Simulation summary

Sc4SiZn3 in R-3m, #166 by r2SCAN -> plasma frequency 2.98 eV, r.m.s. Fermi speed 3.05 ×10⁵ m/s, ρλ 19.3 ×10⁻¹⁶ Ω m², lowest Drude plasma frequency 2.98 eV, maximum plasma frequency 2.99 eV, ρλ product along the best axis 18.9 ×10⁻¹⁶ Ω m²
FrO8PtS2 in P-1, #2 by r2SCAN -> absolute value of the spin moment μ_S at the Pt site (SOC included) 0.31 μB
H6NiO6Ra2 in P21/c, #14 by r²SCAN+U -> formation energy relative to the convex hull 0.0 meV per atom, density 6.24 g/cm3, energy of formation including the spin-orbit interaction -1.682 eV atom⁻¹
C18H13N3 in P-1, #2 by r²SCAN+rVV10 -> mean C Bader volume 10.0 Å^3, mean H Bader volume 6.6 Å^3, mean N Bader volume 16.3 Å^3
As2BaGe in I-42d, #122 by r²SCAN+rVV10 -> C11 98.8 GPa, C12 47.5 GPa, C13 27.4 GPa, C33 49.2 GPa, C44 18.3 GPa, C66 26.2 GPa
As10Cu in P-1, #2 by r²SCAN+rVV10 -> per-atom electron population of the occupied Cu(3d) states 9.7, Cu 3d-band center vs. VBM (occupied states) -2.71 eV, per-atom electron population of the occupied As(4s) states 1.7, As 4s-band center vs. VBM (occupied states) -10.92 eV, per-atom electron population of the occupied As(4p) states 3.3, As 4p-band center vs. VBM (occupied states) -3.66 eV
MoNi3Te4 in P-43m, #215 by r2SCAN -> Ni 3d projected DOS at the Fermi level (states/eV per Ni atom) 0.94, Mo 4d projected DOS at the Fermi level (states/eV per Mo atom) 0.66, Te 5s projected DOS at the Fermi level (states/eV per Te atom) 0.004, Te 5p projected DOS at the Fermi level (states/eV per Te atom) 0.40
LiO5Pa2 in C2/c, #15 by r2SCAN -> volume 11.9 Å³/atom